Calculated properties

1. As$_{2}$AuBaNi (space group I$\bar{4}$m2): SevenNet-0 (machine-learned potential) (remark: doubtful: it relaxed to a cell whose proportions differ from the given one's by over 8%; without LO-TO splitting) highest phonon wavenumber at q = 0 (without LO–TO splitting) 171 cm-1
2. Ca2PdAu (space group Fm-3m), +1% biaxial strain in the (110) plane: PET-OMat-S (machine-learned potential) (remark: without LO-TO splitting) highest phonon wavenumber at q = 0 (without LO–TO splitting) 202 cm-1
3. CrB-type vanadium monoboride, (100) in-plane biaxial strain of +2.4%, no out-of-plane cell relaxation: HSE06 (remark: without LO-TO splitting) highest phonon wavenumber at q = 0 (without LO–TO splitting) 716 cm-1
4. Rb$_{2}$S$_{2}$Te (space group Cmc2$_{1}$): HSE06 (remark: without LO-TO splitting) highest phonon wavenumber at q = 0 (without LO–TO splitting) 359 cm-1
5. MgPd2In3 (space group P6/mmm): vdW-DF-C09 (remark: without LO-TO splitting) highest phonon wavenumber at q = 0 (without LO–TO splitting) 251 cm-1
6. BaGa$_{2}$GeZn (space group I$\bar{4}$m2): SevenNet-0 (machine-learned potential) (remark: without LO-TO splitting) highest phonon wavenumber at q = 0 (without LO–TO splitting) 139 cm-1
7. GeLa$_{3}$Zn$_{2}$ (space group Cmmm): PET-OMat-S (machine-learned potential) (remark: without LO-TO splitting) highest phonon wavenumber at q = 0 (without LO–TO splitting) 151 cm-1
8. ordered In$_{0.4}$Ga$_{0.2}$Al$_{0.4}$Sb (space group I$\bar{4}$m2): r²SCAN (remark: without LO-TO splitting) highest phonon wavenumber at q = 0 (without LO–TO splitting) 326 cm-1
9. Cu2ZnPbS2Se2 (space group Fmm2), on the lattice of Cu2ZnGeS2Se2: r²SCAN (remark: without LO-TO splitting) highest phonon wavenumber at q = 0 (without LO–TO splitting) 347 cm-1
10. ordered MoSi$_{0.5}$Ge$_{0.5}$ (space group Pmmm): HSE06 (remark: without LO-TO splitting) highest phonon wavenumber at q = 0 (without LO–TO splitting) 372 cm-1
11. ordered In$_{0.5}$GaAl$_{0.5}$O$_{3}$ (space group R$\bar{3}$), +0.75% (0001) biaxial strain: r²SCAN+D3(BJ)-ATM (remark: without LO-TO splitting) highest phonon wavenumber at q = 0 (without LO–TO splitting) 693 cm-1
12. MoB$_{3}$ (molybdenum triboride) (space group R$\bar{3}$m), +1.6% (0001) biaxial strain: r²SCAN (remark: without LO-TO splitting) highest phonon wavenumber at q = 0 (without LO–TO splitting) 898 cm-1
13. Ag$_{2}$InZr (space group P2/m): HSE06 (remark: without LO-TO splitting) highest phonon wavenumber at q = 0 (without LO–TO splitting) 174 cm-1
14. As$_{5}$Ga$_{5}$InP (space group Pmm2): r²SCAN (remark: without LO-TO splitting) highest phonon wavenumber at q = 0 (without LO–TO splitting) 351 cm-1
15. hcp Ru (space group P63/mmc), +1% uniaxial strain along [1-100]: PET-MAD-S 1.6 (machine-learned potential) (remark: without LO-TO splitting) highest phonon wavenumber at q = 0 (without LO–TO splitting) 226 cm-1
16. C$_{2}$Nb$_{3}$P$_{2}$Ti (space group P3m1): HSE06 (remark: without LO-TO splitting) highest phonon wavenumber at q = 0 (without LO–TO splitting) 643 cm-1
17. Ge$_{2}$Rh$_{4}$Zn (space group P4/mmm): PET-OMat-S (machine-learned potential) (remark: without LO-TO splitting) highest phonon wavenumber at q = 0 (without LO–TO splitting) 258 cm-1
18. AuCuSb (space group F$\bar{4}$3m): PET-OMat-S (machine-learned potential) (remark: without LO-TO splitting) highest phonon wavenumber at q = 0 (without LO–TO splitting) 138 cm-1
19. Ge5SSe2Te2 (space group I4mm): MACE-MPA-0 (machine-learned potential) (remark: without LO-TO splitting) highest phonon wavenumber at q = 0 (without LO–TO splitting) 237 cm-1
20. AlAu$_{3}$Zn$_{2}$ (space group Cmmm), pressure: 7.5 GPa: r²SCAN (remark: without LO-TO splitting) highest phonon wavenumber at q = 0 (without LO–TO splitting) 278 cm-1
21. KRhS$_{2}$ (space group P$\bar{3}$m1): PBEsol (remark: without LO-TO splitting) highest phonon wavenumber at q = 0 (without LO–TO splitting) 326 cm-1
22. AgBCd$_{2}$O$_{4}$ (space group I$\bar{4}$2m): WC (remark: without LO-TO splitting) highest phonon wavenumber at q = 0 (without LO–TO splitting) 848 cm-1
23. Co$_{6}$LuScTi$_{4}$ (space group I4/mmm), pressure: 2.5 GPa: r²SCAN (remark: without LO-TO splitting) highest phonon wavenumber at q = 0 (without LO–TO splitting) 327 cm-1
24. ordered Cd$_{0.6}$Hg$_{0.4}$Te (space group Imm2): PBEsol (remark: without LO-TO splitting) highest phonon wavenumber at q = 0 (without LO–TO splitting) 150 cm-1
25. BiCaO$_{3}$ (space group R3), pressure: 5 GPa: r²SCAN (remark: without LO-TO splitting) highest phonon wavenumber at q = 0 (without LO–TO splitting) 625 cm-1
26. ordered Sn$_{1.25}$Si$_{0.75}$C (space group P3m1): PET-MAD-S 1.6 (machine-learned potential) (remark: without LO-TO splitting) highest phonon wavenumber at q = 0 (without LO–TO splitting) 863 cm-1
27. BiIn$_{2}$S$_{3}$SeY (space group Pm): PET-OMAD-S (machine-learned potential) (remark: without LO-TO splitting) highest phonon wavenumber at q = 0 (without LO–TO splitting) 240 cm-1
28. AuIrLa (space group P$\bar{6}$m2): GAM (remark: doubtful: it relaxed to a cell whose proportions differ from the given one's by over 8%; without LO-TO splitting) highest phonon wavenumber at q = 0 (without LO–TO splitting) 137 cm-1
29. OSe$_{3}$Te (space group P1), (010) in-plane biaxial strain of +2%, no out-of-plane cell relaxation: r²SCAN (remark: without LO-TO splitting) highest phonon wavenumber at q = 0 (without LO–TO splitting) 707 cm-1
30. ordered In$_{0.75}$Al$_{0.25}$Sb$_{0.75}$As$_{0.25}$ (space group Pmm2): PBEsol (remark: without LO-TO splitting) highest phonon wavenumber at q = 0 (without LO–TO splitting) 305 cm-1
31. L12 AgPt$_{3}$ (space group Pm$\bar{3}$m), under uniaxial strain of -1.6% in the [001] direction: r²SCAN (remark: without LO-TO splitting) highest phonon wavenumber at q = 0 (without LO–TO splitting) 201 cm-1
32. Mg2CdZn2O5 (space group I-4m2): r²SCAN (remark: without LO-TO splitting) highest phonon wavenumber at q = 0 (without LO–TO splitting) 634 cm-1